(La, Ta) co-doped anatase TiO₂ (1 La_Ti + 1 Ta_Ti in 8 f.u.), most favorable arrangement found, P1 symmetry, no external stress | r2SCAN+rVV10 (remark: not checked against measurements) | mean titanium–ligand distance 1.938 angstrom | minimum Ti bond distance d_min 1.773 angstrom | ECoN(Ti) 5.6 | maximum displacement of titanium atoms from their ideal sites 0.38 angstrom | mean lanthanum–ligand distance 2.351 angstrom | minimum La bond distance d_min 2.256 angstrom
anatase-phase TiO₂ with 1 Ga substituted for Ti and 1 Li inserted interstitially in a cell of 16 formula units, most favorable arrangement found, C2 symmetry, no external stress | r2SCAN+rVV10 (remark: not checked against measurements) | mean titanium–ligand distance 1.947 angstrom | minimum Ti bond distance d_min 1.865 angstrom | ECoN(Ti) 6 | maximum displacement of titanium atoms from their ideal sites 0.07 angstrom | mean gallium–ligand distance 1.967 angstrom | minimum Ga bond distance d_min 1.928 angstrom
8-formula-unit anatase TiO₂ supercell with 2 Zr substituted for Ti, one quasirandom arrangement, vanishing stress tensor, sp. gr. P-1 | r2SCAN+rVV10 (remark: not checked against measurements) | mean titanium–ligand distance 1.952 angstrom | minimum Ti bond distance d_min 1.897 angstrom | ECoN(Ti) 5.9 | maximum displacement of titanium atoms from their ideal sites 0.10 angstrom | mean zirconium–ligand distance 2.067 angstrom | minimum Zr bond distance d_min 2.036 angstrom
TiO₂ with a rutile-type crystal structure, P1 phase, (101) film, biaxial strain of +0.5% | r2SCAN+rVV10 (remark: not checked against measurements; its symmetry isn't settled) | mean titanium–ligand distance 1.957 angstrom | minimum Ti bond distance d_min 1.931 angstrom | ECoN(Ti) 6 | maximum displacement of titanium atoms from their ideal sites 0.02 angstrom | maximum displacement of oxygen atoms from their ideal sites 0.01 angstrom
defective TiO₂ (structure type α-PbO₂) with 1 O missing and 2 Ti substituted by La in 12 f.u., most stable configuration found, cell and ions fully relaxed, P-1 symmetry | r2SCAN+rVV10 (remark: not checked against measurements; the α-PbO2-type cell is probably only metastable; the α-PbO2-type cell is partly reconstructed; the α-PbO2-type cell's phonons weren't tested) | mean titanium–ligand distance 1.924 angstrom | ECoN(Ti) 5.1 | mean lanthanum–ligand distance 2.478 angstrom | ECoN(La) 7.5
Ca-doped rutile TiO₂ with 1 Ca replacing Ti and 2 interstitial H per 8 formula units, lowest-energy arrangement identified, zero stress, space group Cm (No. 8) | r2SCAN+rVV10 (remark: not checked against measurements) | mean titanium–ligand distance 1.934 angstrom | minimum Ti bond distance d_min 1.850 angstrom | ECoN(Ti) 5.3 | maximum displacement of titanium atoms from their ideal sites 0.31 angstrom | mean calcium–ligand distance 2.256 angstrom | minimum Ca bond distance d_min 2.205 angstrom
Y-doped rutile TiO₂ with 2 Y replacing Ti and 1 O vacancy per 8 formula units, most stable structure found, monoclinic Cm, (110) film epitaxially constrained to RuO₂ | r2SCAN+rVV10 (remark: not checked against measurements; the rutile cell is partly reconstructed; for one orientation of the dopants) | mean titanium–ligand distance 1.906 angstrom | minimum Ti bond distance d_min 1.769 angstrom | ECoN(Ti) 5.1 | maximum displacement of titanium atoms from their ideal sites 0.62 angstrom | mean yttrium–ligand distance 2.248 angstrom | minimum Y bond distance d_min 2.186 angstrom
anatase cell of 16 TiO₂ units in which fluorine replaces 4 of the oxygen atoms and 1 titanium atom is missing, most favorable arrangement found, C2 symmetry, no external stress | r2SCAN+rVV10 (remark: not checked against measurements) | mean titanium–ligand distance 1.937 angstrom | minimum Ti bond distance d_min 1.795 angstrom | ECoN(Ti) 5.9 | maximum displacement of titanium atoms from their ideal sites 0.11 angstrom | maximum displacement of oxygen atoms from their ideal sites 0.07 angstrom | maximum displacement of fluorine atoms from their ideal sites 0.27 angstrom
Sn-doped rutile TiO₂ (1 Sn replacing Ti in 8 formula units), C2/m film in (001) orientation, strained 0% along both in-plane directions | r2SCAN+rVV10 (remark: not checked against measurements) | mean titanium–ligand distance 1.955 angstrom | minimum Ti bond distance d_min 1.901 angstrom | ECoN(Ti) 5.9 | maximum displacement of titanium atoms from their ideal sites 0.10 angstrom | mean tin–ligand distance 2.042 angstrom | minimum Sn bond distance d_min 2.031 angstrom
Sr₃Ti₂O₇ in the Ruddlesden-Popper structure with potassium on strontium sites and tantalum on titanium sites (2 K and 2 Ta in 2 formula units), most favorable arrangement found, C2 symmetry, no external stress | r2SCAN+rVV10 (remark: not checked against measurements) | mean titanium–ligand distance 1.945 angstrom | minimum Ti bond distance d_min 1.787 angstrom | ECoN(Ti) 5.6 | maximum displacement of titanium atoms from their ideal sites 0.21 angstrom | maximum displacement of oxygen atoms from their ideal sites 0.32 angstrom
rutile TiO2 with 1 Ba for Ti and 2 F for O in 8 formula units, lowest arrangement found, stress-free, space group Imm2 | r2SCAN+rVV10 (remark: not checked against measurements; the rutile cell is partly reconstructed) | mean titanium–ligand distance 1.918 angstrom | minimum Ti bond distance d_min 1.811 angstrom | ECoN(Ti) 5.2 | maximum displacement of titanium atoms from their ideal sites 0.68 angstrom | mean barium–ligand distance 2.552 angstrom | minimum Ba bond distance d_min 2.413 angstrom
α-PbO2-type TiO2 with 2 Dy for Ti and 1 O vacancy in 16 formula units, lowest arrangement found, stress-free, space group P1 | r2SCAN+rVV10 (remark: not checked against measurements; the α-PbO2-type cell is partly reconstructed; the α-PbO2-type cell's phonons weren't tested) | mean titanium–ligand distance 1.924 angstrom | ECoN(Ti) 5.2 | mean dysprosium–ligand distance 2.310 angstrom | ECoN(Dy) 6.5
anatase-phase TiO₂ with 1 N substituted for O and 1 H inserted interstitially in a cell of 16 formula units, most stable configuration found, stress-free, Pm symmetry | r2SCAN+rVV10 (remark: not checked against measurements) | mean titanium–ligand distance 1.948 angstrom | minimum Ti bond distance d_min 1.885 angstrom | ECoN(Ti) 5.9 | maximum displacement of titanium atoms from their ideal sites 0.04 angstrom | maximum displacement of oxygen atoms from their ideal sites 0.14 angstrom | maximum displacement of nitrogen atoms from their ideal sites 0.37 angstrom
TiO₂ with a rutile-type crystal structure, (100) film strained 25% of the way to the lattice of RhO2, space group Pnnm | r2SCAN+rVV10 (remark: not checked against measurements) | mean titanium–ligand distance 1.958 angstrom | minimum Ti bond distance d_min 1.954 angstrom | ECoN(Ti) 6 | maximum displacement of titanium atoms from their ideal sites 0.00 angstrom | maximum displacement of oxygen atoms from their ideal sites 0.01 angstrom
N-doped anatase TiO₂ (2 N on O sites and 1 O vacancy per 8 formula units), most stable configuration found, cell and ions fully relaxed, C2/m symmetry | r2SCAN+rVV10 (remark: not checked against measurements) | mean titanium–ligand distance 1.926 angstrom | minimum Ti bond distance d_min 1.789 angstrom | ECoN(Ti) 5.3 | maximum displacement of titanium atoms from their ideal sites 0.38 angstrom | maximum displacement of oxygen atoms from their ideal sites 1.21 angstrom | maximum displacement of nitrogen atoms from their ideal sites 0.25 angstrom
rutile TiO2 with 1 La for Ti and 1 interstitial Li in 8 formula units, lowest arrangement found, stress-free, space group P1 | r2SCAN+rVV10 (remark: not checked against measurements; the rutile cell is partly reconstructed) | mean titanium–ligand distance 1.916 angstrom | minimum Ti bond distance d_min 1.768 angstrom | ECoN(Ti) 5 | maximum displacement of titanium atoms from their ideal sites 0.60 angstrom | mean lanthanum–ligand distance 2.389 angstrom | minimum La bond distance d_min 2.298 angstrom
anatase TiO₂ with 3 Ti replaced by Sc plus 1 Sc interstitial per 12 f.u., most favorable arrangement found, P1 symmetry, no external stress | r2SCAN+rVV10 (remark: not checked against measurements) | mean titanium–ligand distance 1.935 angstrom | ECoN(Ti) 5.4 | mean scandium–ligand distance 2.073 angstrom | ECoN(Sc) 5.7
rutile TiO2 with 1 Mg for Ti and 1 O vacancy in 16 formula units, lowest arrangement found, stress-free, space group Cm | r2SCAN+rVV10 (remark: not checked against measurements) | mean titanium–ligand distance 1.943 angstrom | minimum Ti bond distance d_min 1.746 angstrom | ECoN(Ti) 5.7 | maximum displacement of titanium atoms from their ideal sites 0.35 angstrom | mean magnesium–ligand distance 1.993 angstrom | minimum Mg bond distance d_min 1.954 angstrom
α-PbO₂-type TiO₂ supercell (16 formula units) containing 1 Sn on the Ti sublattice, fully relaxed, space group C2 | r2SCAN+rVV10 (remark: not checked against measurements; the α-PbO2-type cell's phonons weren't tested) | mean titanium–ligand distance 1.941 angstrom | ECoN(Ti) 5.5 | mean tin–ligand distance 2.041 angstrom | ECoN(Sn) 5.9
Hf-doped rutile TiO₂ (1 Hf replacing Ti in 8 formula units), C2/m film in (001) orientation, strained 0% along both in-plane directions | r2SCAN+rVV10 (remark: not checked against measurements) | mean titanium–ligand distance 1.954 angstrom | minimum Ti bond distance d_min 1.880 angstrom | ECoN(Ti) 5.8 | maximum displacement of titanium atoms from their ideal sites 0.14 angstrom | mean hafnium–ligand distance 2.057 angstrom | minimum Hf bond distance d_min 2.049 angstrom
brookite TiO2 with 1 Ca for Ti and 1 O vacancy in 16 formula units, lowest arrangement found, stress-free, space group P1 | r2SCAN+rVV10 (remark: not checked against measurements; the brookite cell's phonons weren't tested) | mean titanium–ligand distance 1.928 angstrom | ECoN(Ti) 5.4 | mean calcium–ligand distance 2.263 angstrom | ECoN(Ca) 5.8
anatase cell of 8 TiO₂ units in which gadolinium replaces 2 of the titanium atoms and 1 oxygen atom is missing, most favorable arrangement found, P1 symmetry, no external stress | r2SCAN+rVV10 (remark: not checked against measurements; the anatase cell is probably only metastable; the anatase cell is partly reconstructed) | mean titanium–ligand distance 1.889 angstrom | ECoN(Ti) 4.7 | mean gadolinium–ligand distance 2.356 angstrom | ECoN(Gd) 7.3
α-PbO₂-structured TiO₂ with 2 Ti replaced by Ga and 2 O replaced by Cl in a cell of 8 formula units, most favorable arrangement found, P1 symmetry, no external stress | r2SCAN+rVV10 (remark: not checked against measurements; the α-PbO2-type cell is partly reconstructed; the α-PbO2-type cell's phonons weren't tested) | mean titanium–ligand distance 1.917 angstrom | ECoN(Ti) 4.7 | mean gallium–ligand distance 1.916 angstrom | ECoN(Ga) 4.5
Al/Ta co-substituted rutile TiO₂ (1 Al and 1 Ta per 8 f.u., each replacing one Ti), most energetically favorable configuration examined, (001) film with -2% biaxial misfit strain, symmetry Cm | r2SCAN+rVV10 (remark: not checked against measurements) | mean titanium–ligand distance 1.939 angstrom | minimum Ti bond distance d_min 1.858 angstrom | ECoN(Ti) 5.9 | maximum displacement of titanium atoms from their ideal sites 0.14 angstrom | mean aluminum–ligand distance 1.902 angstrom | minimum Al bond distance d_min 1.885 angstrom
Zr-doped rutile TiO₂ (1 Zr replacing Ti in 8 formula units), C2/m film in (110) orientation, strained 0% along both in-plane directions | r2SCAN+rVV10 (remark: not checked against measurements; for one orientation of the dopants) | mean titanium–ligand distance 1.953 angstrom | minimum Ti bond distance d_min 1.873 angstrom | ECoN(Ti) 5.8 | maximum displacement of titanium atoms from their ideal sites 0.15 angstrom | mean zirconium–ligand distance 2.072 angstrom | minimum Zr bond distance d_min 2.060 angstrom
α-PbO₂-structured TiO₂ with 1 Ti replaced by Dy and 1 O replaced by F in a cell of 8 formula units, most favorable arrangement found, P1 symmetry, no external stress | r2SCAN+rVV10 (remark: not checked against measurements; the α-PbO2-type cell is partly reconstructed; the α-PbO2-type cell's phonons weren't tested) | mean titanium–ligand distance 1.935 angstrom | ECoN(Ti) 5.3 | mean dysprosium–ligand distance 2.206 angstrom | ECoN(Dy) 5.8
anatase TiO2 with 1 Sb for Ti and 1 N for O in 8 formula units, lowest arrangement found, stress-free, space group Cm | r2SCAN+rVV10 (remark: not checked against measurements) | mean titanium–ligand distance 1.952 angstrom | ECoN(Ti) 5.9 | mean antimony–ligand distance 1.987 angstrom | ECoN(Sb) 6
anatase cell of 24 TiO₂ units in which aluminum replaces 2 of the titanium atoms and 1 oxygen atom is missing, most stable configuration found, cell and ions fully relaxed, P2/m symmetry | r2SCAN+rVV10 (remark: not checked against measurements) | mean titanium–ligand distance 1.938 angstrom | ECoN(Ti) 5.8 | mean aluminum–ligand distance 1.840 angstrom | ECoN(Al) 4.9
(Ba, Ta) co-doped anatase TiO₂ (1 Ba_Ti + 2 Ta_Ti in 16 f.u.), most favorable arrangement found, P1 symmetry, no external stress | r2SCAN+rVV10 (remark: not checked against measurements) | mean titanium–ligand distance 1.931 angstrom | ECoN(Ti) 5.5 | mean tantalum–ligand distance 1.976 angstrom | ECoN(Ta) 5.8 | mean barium–ligand distance 2.521 angstrom | ECoN(Ba) 5.9
8-formula-unit cell of brookite TiO₂ with 1 Ge substituted for Ti, fully relaxed, space group P1 | r2SCAN+rVV10 (remark: not checked against measurements; the brookite cell's phonons weren't tested) | mean titanium–ligand distance 1.943 angstrom | ECoN(Ti) 5.8 | mean germanium–ligand distance 1.894 angstrom | ECoN(Ge) 6
(111) superlattice composed of the perovskites SrTiO₃ and LaAlO₃, I-4 phase, 1/1 cation-layer periodicity, no external stress | r2SCAN+rVV10 (remark: not checked against measurements; its symmetry isn't settled) | mean titanium–ligand distance 1.949 angstrom | minimum Ti bond distance d_min 1.949 angstrom | ECoN(Ti) 6 | maximum displacement of titanium atoms from their ideal sites 0.00 angstrom | maximum displacement of oxygen atoms from their ideal sites 0.21 angstrom
B-substituted TiO₂ in the brookite phase (2 B replacing Ti, 1 O vacancy, 16-f.u. cell), most favorable arrangement found, P1 symmetry, no external stress | r2SCAN+rVV10 (remark: not checked against measurements; the brookite cell's phonons weren't tested) | mean titanium–ligand distance 1.926 angstrom | ECoN(Ti) 5.4 | mean boron–ligand distance 1.380 angstrom | ECoN(B) 3